Calculated properties

Na2PbSnCl6 (R3), -2% uniaxial strain along [0001]; HSE; calculated smallest direct gap: 4.430 eV